Calculated properties

Formula  Space group  Case  Theory  Result
PbNiBiF  P4/nmm  +1.5% uniaxial strain along [001]  PBEsol+DMFT  theoretical band gap 0.00 eV
Ga2Se2Te  I41md  under biaxial strain of +0.5% in the (100) plane  DFT (r2SCAN)  hole mass (harmonic mean over directions) 0.492 m_e; energy relative to the unstrained cell 0.188 meV/atom; mean in-plane stress, positive in tension 0.292 GPa